Relaxed structures from a DFT study of these cases:
- MoF6 adsorbed on hydroxylated rutile SnO2(110), with 4.7 terminal OH and 4.7 bridging OH per nm²
- the reaction O-H* + MoF6 → O-MoF5* + HF on hydroxylated rutile SnO2(110), with 4.7 terminal OH and 4.7 bridging OH per nm²

They can include metastable forms and reference structures, such as a clean host or a free molecule. Learned potentials proposed many of the starting structures, and made any amorphous part.

A slab (F5H23MoO108Sn48), relaxed in r2SCAN+rVV10 with the first 90 atoms held:
185
Lattice="11.7086 0 0 4.0184 10.9974 0 0 0 32.5" pbc="T T F"
H 0.828 0.143 6.003
H 3.453 1.976 6.006
H 6.062 3.806 6
H 8.692 5.643 6.003
H 11.317 7.475 6.007
H 13.927 9.304 6.001
O 2.922 1.295 6.444
O 5.537 3.125 6.444
O 8.164 4.962 6.444
O 10.786 6.794 6.445
O 13.402 8.622 6.445
O 4.319 10.459 6.444
H 6.565 1.755 6.693
H 9.187 3.588 6.692
H 11.807 5.422 6.694
H 2.718 7.256 6.695
H 5.341 9.089 6.694
H 7.963 10.921 6.693
O 7.095 1.01 7.107
O 9.716 2.843 7.107
O 12.337 4.676 7.109
O 3.249 6.51 7.108
O 5.871 8.343 7.108
O 8.492 10.176 7.108
O 9.669 0.12 8.24
O 12.29 1.953 8.241
O 3.202 3.786 8.242
O 5.824 5.618 8.24
O 8.445 7.452 8.241
O 11.066 9.284 8.242
Sn 2.659 1.777 8.392
Sn 5.279 3.61 8.392
Sn 7.901 5.443 8.391
Sn 10.522 7.275 8.392
Sn 13.143 9.109 8.392
Sn 4.056 10.942 8.392
Sn 8.5 1.793 8.464
Sn 11.122 3.626 8.466
Sn 2.034 5.459 8.466
Sn 4.655 7.292 8.465
Sn 7.277 9.125 8.466
Sn 9.898 10.958 8.466
O 4.719 1.633 8.638
O 7.339 3.466 8.635
O 9.961 5.299 8.638
O 12.582 7.132 8.639
O 3.494 8.965 8.635
O 6.116 10.798 8.637
O 7.262 0.776 9.745
O 9.883 2.609 9.745
O 12.504 4.442 9.746
O 3.417 6.274 9.746
O 6.038 8.107 9.745
O 8.659 9.94 9.746
O 11.658 0.071 10.449
O 5.192 3.738 10.449
O 7.813 5.57 10.449
O 2.571 1.904 10.45
O 10.434 7.403 10.45
O 13.056 9.236 10.45
Sn 1.314 0.911 11.747
O 5.114 1.058 11.712
Sn 3.936 2.744 11.747
O 7.735 2.891 11.712
Sn 6.556 4.577 11.747
O 10.356 4.724 11.713
Sn 9.178 6.41 11.747
O 12.977 6.557 11.713
Sn 11.799 8.243 11.747
O 3.89 8.39 11.713
Sn 14.42 10.076 11.748
O 6.511 10.223 11.714
Sn 7.173 0.904 11.802
Sn 9.794 2.737 11.802
Sn 12.415 4.57 11.802
Sn 3.328 6.403 11.802
Sn 5.949 8.236 11.802
Sn 8.57 10.069 11.802
O 9.226 0.759 11.857
O 11.847 2.592 11.857
O 2.76 4.425 11.858
O 5.381 6.258 11.858
O 8.002 8.091 11.858
O 10.623 9.924 11.857
O 2.657 1.782 13.054
O 5.278 3.615 13.054
O 7.899 5.448 13.054
O 10.52 7.28 13.054
O 13.141 9.114 13.054
O 4.054 10.947 13.054
O 7.121 0.974 13.848
O 9.741 2.808 13.847
O 12.359 4.642 13.842
O 3.279 6.459 13.836
O 5.916 8.299 13.841
O 8.538 10.129 13.848
O 9.641 0.163 15.041
O 12.264 2.001 15.037
O 5.796 5.662 15.044
Sn 11.699 0.014 15.101
Sn 2.602 1.841 15.114
Sn 5.23 3.678 15.099
O 3.171 3.825 15.065
Sn 7.852 5.513 15.102
Sn 13.705 5.507 15.133
Sn 4.625 7.342 15.115
Sn 10.477 7.348 15.102
O 8.42 7.494 15.06
Sn 7.25 9.178 15.147
Sn 13.105 9.186 15.119
O 11.05 9.326 15.08
Sn 5.847 0.011 15.162
O 4.662 1.695 15.193
Sn 8.469 1.843 15.16
O 7.288 3.531 15.186
Sn 11.085 3.674 15.152
O 9.909 5.364 15.19
O 12.538 7.198 15.196
O 3.449 9.015 15.156
O 6.073 10.852 15.158
O 7.205 0.857 16.446
O 12.44 4.551 16.44
O 3.364 6.373 16.425
O 5.961 8.188 16.443
O 9.828 2.702 16.456
O 8.597 10.007 16.456
O 11.648 0.078 17.121
O 2.499 1.913 17.178
O 5.143 3.809 17.152
O 7.757 5.647 17.162
O 10.412 7.448 17.166
O 13.096 9.28 17.196
O 5.062 1.1 18.239
O 7.69 2.956 18.26
O 10.322 4.797 18.316
O 12.971 6.626 18.347
Sn 3.9 2.756 18.41
Sn 6.532 4.603 18.445
Sn 9.15 6.449 18.444
Sn 11.791 8.303 18.424
O 6.476 10.24 18.353
Sn 1.24 0.921 18.516
Sn 7.123 0.976 18.507
Sn 9.755 2.797 18.526
Sn 12.372 4.632 18.487
Sn 3.303 6.425 18.451
Sn 5.907 8.29 18.475
O 3.849 8.388 18.481
Sn 8.533 10.126 18.52
Sn 14.439 10.17 18.528
O 9.172 0.818 18.613
O 11.828 2.668 18.627
O 2.744 4.447 18.575
O 10.606 9.954 18.603
O 5.354 6.281 18.688
O 7.974 8.111 18.673
O 2.693 1.769 19.81
O 5.29 3.562 19.781
O 7.932 5.403 19.799
O 10.559 7.27 19.798
O 13.087 9.182 19.816
O 4.04 10.986 19.764
H 5.821 2.816 20.202
H 8.459 4.656 20.22
H 3.193 1.061 20.288
H 11.068 6.558 20.253
O 6.823 1.449 20.446
O 9.482 3.298 20.463
O 12.288 5.114 20.476
H 13.52 8.682 20.525
O 8.416 10.638 20.471
O 2.86 6.45 20.568
O 5.803 8.48 20.556
H 6.24 0.782 20.843
H 13.794 5.842 20.755
H 8.993 2.605 20.929
H 11.894 4.408 21.004
H 8.167 9.913 21.056
H 3.567 6.378 21.248
F 3.518 8.955 21.775
Mo 5.303 8.638 22.236
F 4.827 6.784 22.265
F 5.669 10.432 22.351
F 6.98 8.21 22.879
F 4.711 8.653 24.005

A slab (F6H24MoO108Sn48), relaxed in r2SCAN+rVV10 with the first 90 atoms held:
187
Lattice="11.7086 0 0 4.0184 10.9974 0 0 0 32.5" pbc="T T F"
H 0.828 0.143 6.004
H 3.453 1.976 6.006
H 6.062 3.806 6
H 8.692 5.643 6.003
H 11.317 7.475 6.007
H 13.927 9.304 6.001
O 2.922 1.295 6.444
O 5.537 3.125 6.444
O 8.164 4.962 6.444
O 10.786 6.794 6.445
O 13.402 8.622 6.445
O 4.319 10.459 6.444
H 6.565 1.755 6.693
H 9.187 3.588 6.692
H 11.807 5.422 6.694
H 2.718 7.256 6.695
H 5.341 9.089 6.694
H 7.963 10.921 6.693
O 7.095 1.01 7.107
O 9.716 2.843 7.107
O 12.337 4.676 7.109
O 3.249 6.51 7.108
O 5.871 8.343 7.108
O 8.492 10.176 7.108
O 9.669 0.12 8.24
O 12.29 1.953 8.241
O 3.202 3.786 8.242
O 5.824 5.619 8.24
O 8.445 7.452 8.241
O 11.066 9.284 8.242
Sn 2.659 1.777 8.392
Sn 5.279 3.61 8.392
Sn 7.901 5.443 8.391
Sn 10.522 7.275 8.392
Sn 13.143 9.109 8.392
Sn 4.056 10.942 8.392
Sn 8.5 1.793 8.464
Sn 11.122 3.626 8.466
Sn 2.034 5.459 8.466
Sn 4.655 7.292 8.465
Sn 7.277 9.125 8.466
Sn 9.898 10.958 8.466
O 4.719 1.633 8.638
O 7.339 3.466 8.635
O 9.961 5.299 8.638
O 12.582 7.132 8.639
O 3.494 8.965 8.635
O 6.116 10.798 8.637
O 7.262 0.776 9.745
O 9.883 2.609 9.745
O 12.504 4.442 9.746
O 3.417 6.274 9.745
O 6.038 8.107 9.745
O 8.659 9.94 9.746
O 11.658 0.071 10.449
O 2.571 1.904 10.45
O 5.192 3.738 10.449
O 7.813 5.571 10.449
O 10.434 7.403 10.45
O 13.055 9.236 10.45
Sn 1.314 0.911 11.747
O 5.114 1.058 11.712
Sn 3.936 2.744 11.747
O 7.735 2.891 11.712
Sn 6.556 4.577 11.747
O 10.356 4.724 11.713
Sn 9.178 6.41 11.747
O 12.977 6.557 11.713
Sn 11.799 8.243 11.747
O 3.89 8.39 11.713
Sn 14.42 10.076 11.748
O 6.511 10.223 11.714
Sn 7.173 0.905 11.802
Sn 9.794 2.737 11.802
Sn 12.415 4.57 11.802
Sn 3.328 6.403 11.802
Sn 5.949 8.236 11.802
Sn 8.57 10.069 11.803
O 9.226 0.759 11.857
O 11.847 2.592 11.857
O 2.76 4.425 11.858
O 5.381 6.258 11.858
O 8.002 8.091 11.858
O 10.623 9.924 11.857
O 2.657 1.782 13.054
O 5.278 3.615 13.054
O 7.899 5.448 13.054
O 10.52 7.281 13.055
O 13.141 9.114 13.055
O 4.054 10.947 13.054
O 7.125 0.966 13.849
O 9.746 2.801 13.846
O 12.365 4.635 13.843
O 3.281 6.468 13.84
O 5.911 8.305 13.847
O 8.53 10.132 13.852
O 5.797 5.664 15.045
Sn 11.699 0.012 15.108
O 9.647 0.16 15.06
Sn 2.609 1.846 15.099
O 12.263 1.993 15.057
Sn 5.232 3.68 15.098
O 3.175 3.83 15.055
Sn 7.852 5.514 15.102
Sn 13.709 5.511 15.14
Sn 4.626 7.343 15.13
Sn 10.475 7.347 15.102
O 8.419 7.494 15.059
Sn 13.097 9.182 15.109
O 11.043 9.326 15.073
Sn 5.841 0.01 15.17
O 4.666 1.697 15.175
Sn 8.467 1.842 15.157
O 7.29 3.53 15.18
Sn 11.085 3.674 15.151
O 9.909 5.362 15.183
O 12.535 7.197 15.181
O 3.447 9.023 15.181
Sn 7.248 9.177 15.159
O 6.066 10.856 15.181
O 7.213 0.848 16.446
O 9.832 2.692 16.45
O 12.444 4.543 16.437
O 3.355 6.386 16.436
O 5.96 8.198 16.453
O 8.583 10.023 16.469
O 5.153 3.801 17.145
O 11.645 0.08 17.168
O 2.532 1.934 17.152
O 7.763 5.642 17.157
O 10.415 7.444 17.161
O 13.063 9.266 17.182
O 5.069 1.107 18.213
O 7.697 2.947 18.251
O 10.322 4.787 18.292
O 12.958 6.625 18.313
Sn 3.918 2.771 18.421
Sn 6.536 4.6 18.438
Sn 9.155 6.446 18.438
Sn 11.775 8.29 18.441
O 6.438 10.242 18.395
Sn 1.288 0.959 18.454
Sn 7.123 0.97 18.507
Sn 9.754 2.796 18.516
Sn 12.373 4.633 18.486
Sn 3.292 6.439 18.476
Sn 5.926 8.261 18.498
O 3.858 8.422 18.481
Sn 8.523 10.139 18.548
Sn 14.401 10.132 18.483
O 9.188 0.8 18.605
O 11.836 2.652 18.602
O 2.742 4.448 18.574
O 5.341 6.265 18.624
O 7.999 8.124 18.62
O 10.603 9.952 18.62
O 11.662 0.106 19.761
O 2.693 1.764 19.787
O 5.309 3.563 19.78
O 7.931 5.408 19.786
O 10.556 7.251 19.799
O 13.108 9.174 19.813
H 3.22 1.039 20.244
H 5.84 2.817 20.205
H 8.453 4.674 20.227
H 11.068 6.534 20.252
O 6.837 1.457 20.439
O 9.508 3.286 20.453
O 12.241 5.11 20.46
O 2.841 6.515 20.527
O 5.94 8.256 20.533
H 13.587 8.679 20.503
O 8.387 10.748 20.454
H 4.353 10.76 20.63
H 6.246 0.804 20.85
H 13.818 5.892 20.764
H 9.021 2.601 20.933
H 11.826 4.41 20.982
H 8.004 10.149 21.123
H 3.511 6.676 21.298
F 3.664 8.959 21.525
F 5.348 10.543 21.722
Mo 5.485 8.618 22.219
F 4.439 6.915 22.295
F 7.175 9.451 22.534
F 6.513 7.347 23.092
F 4.748 9.164 23.821

A slab (H24O108Sn48), relaxed in r2SCAN+rVV10 with the first 90 atoms held:
180
Lattice="11.7086 0 0 4.0184 10.9974 0 0 0 32.5" pbc="T T F"
H 0.828 0.143 6.004
H 3.453 1.976 6.006
H 6.062 3.806 6
H 8.692 5.643 6.003
H 11.317 7.475 6.007
H 13.927 9.304 6.001
O 2.922 1.295 6.444
O 5.537 3.125 6.444
O 8.164 4.962 6.444
O 10.786 6.794 6.445
O 13.402 8.622 6.445
O 4.319 10.459 6.444
H 6.565 1.755 6.693
H 9.187 3.588 6.692
H 11.807 5.422 6.694
H 2.718 7.256 6.695
H 5.341 9.089 6.694
H 7.963 10.921 6.693
O 7.095 1.01 7.107
O 9.716 2.843 7.107
O 12.337 4.676 7.109
O 3.249 6.51 7.108
O 5.871 8.343 7.108
O 8.492 10.176 7.108
O 9.669 0.12 8.24
O 12.29 1.953 8.241
O 3.202 3.786 8.242
O 5.824 5.619 8.24
O 8.445 7.452 8.241
O 11.066 9.284 8.242
Sn 2.659 1.777 8.392
Sn 5.279 3.61 8.392
Sn 7.901 5.443 8.391
Sn 10.522 7.275 8.392
Sn 13.143 9.109 8.392
Sn 4.056 10.942 8.392
Sn 8.5 1.793 8.464
Sn 11.122 3.626 8.466
Sn 2.034 5.459 8.466
Sn 4.655 7.292 8.465
Sn 7.277 9.125 8.466
Sn 9.898 10.958 8.466
O 4.719 1.633 8.638
O 7.339 3.466 8.635
O 9.961 5.299 8.638
O 12.582 7.132 8.639
O 3.494 8.965 8.635
O 6.116 10.798 8.637
O 7.262 0.776 9.745
O 9.883 2.609 9.745
O 12.504 4.442 9.746
O 3.417 6.274 9.745
O 6.038 8.107 9.745
O 8.659 9.94 9.746
O 11.658 0.071 10.449
O 2.571 1.904 10.45
O 5.192 3.738 10.449
O 7.813 5.571 10.449
O 10.434 7.403 10.45
O 13.055 9.236 10.45
Sn 1.314 0.911 11.747
O 5.114 1.058 11.712
Sn 3.936 2.744 11.747
O 7.735 2.891 11.712
Sn 6.556 4.577 11.747
O 10.356 4.724 11.713
Sn 9.178 6.41 11.747
O 12.977 6.557 11.713
Sn 11.799 8.243 11.747
O 3.89 8.39 11.713
Sn 14.42 10.076 11.748
O 6.511 10.223 11.714
Sn 7.173 0.905 11.802
Sn 9.794 2.737 11.802
Sn 12.415 4.57 11.802
Sn 3.328 6.403 11.802
Sn 5.949 8.236 11.802
Sn 8.57 10.069 11.803
O 9.226 0.759 11.857
O 11.847 2.592 11.857
O 2.76 4.425 11.858
O 5.381 6.258 11.858
O 8.002 8.091 11.858
O 10.623 9.924 11.857
O 2.657 1.782 13.054
O 5.278 3.615 13.054
O 7.899 5.448 13.054
O 10.52 7.281 13.055
O 13.141 9.114 13.055
O 4.054 10.947 13.054
O 7.122 0.978 13.846
O 12.354 4.642 13.841
O 3.286 6.47 13.835
O 9.74 2.81 13.85
O 5.918 8.303 13.851
O 8.524 10.124 13.851
O 9.638 0.166 15.037
O 12.262 2.005 15.033
O 5.797 5.661 15.048
Sn 5.845 0.011 15.147
Sn 11.697 0.018 15.1
Sn 2.601 1.844 15.112
Sn 5.228 3.68 15.097
O 3.17 3.828 15.052
Sn 7.851 5.514 15.102
Sn 13.705 5.508 15.115
Sn 4.635 7.35 15.133
Sn 10.474 7.351 15.1
O 8.418 7.493 15.068
Sn 13.103 9.188 15.113
O 11.05 9.326 15.069
O 4.661 1.696 15.195
Sn 8.467 1.845 15.161
O 7.286 3.529 15.188
Sn 11.083 3.675 15.155
O 9.91 5.365 15.192
O 12.537 7.199 15.194
O 3.446 9.021 15.171
Sn 7.24 9.175 15.184
O 6.068 10.858 15.166
O 7.205 0.853 16.446
O 12.444 4.554 16.442
O 3.359 6.356 16.406
O 8.622 10.007 16.45
O 9.826 2.707 16.465
O 5.956 8.179 16.483
O 11.618 0.12 17.121
O 2.488 1.953 17.171
O 5.138 3.806 17.152
O 7.77 5.625 17.161
O 10.421 7.442 17.162
O 13.067 9.3 17.188
O 6.479 10.273 18.234
O 5.067 1.107 18.253
O 7.685 2.954 18.271
O 10.331 4.801 18.346
Sn 3.897 2.758 18.411
Sn 6.525 4.608 18.439
Sn 3.307 6.432 18.414
Sn 9.145 6.456 18.44
O 12.971 6.632 18.363
Sn 11.779 8.312 18.417
O 3.809 8.388 18.424
Sn 1.249 0.916 18.501
Sn 7.122 0.975 18.503
Sn 9.754 2.8 18.532
Sn 12.379 4.632 18.488
Sn 8.518 10.129 18.507
Sn 14.435 10.165 18.504
O 9.175 0.813 18.637
O 2.75 4.459 18.607
O 7.991 8.115 18.631
Sn 5.898 8.315 18.572
O 10.597 9.962 18.637
O 11.83 2.664 18.66
O 5.338 6.269 18.688
O 2.702 1.753 19.807
O 5.288 3.564 19.791
O 7.928 5.402 19.798
O 10.559 7.273 19.799
O 13.093 9.159 19.83
O 4.076 10.92 19.76
H 3.227 1.008 20.222
H 5.816 2.814 20.203
H 8.456 4.653 20.21
H 11.07 6.562 20.247
H 13.547 8.522 20.4
O 6.836 1.446 20.455
O 9.459 3.276 20.475
O 12.341 5.131 20.49
O 5.832 8.584 20.543
O 8.262 10.587 20.459
O 2.855 6.516 20.597
H 13.783 5.882 20.743
H 5.217 9.328 20.657
H 6.299 0.761 20.881
H 8.919 2.591 20.895
H 7.694 9.904 20.852
H 11.982 4.418 21.034
H 3.593 6.281 21.175
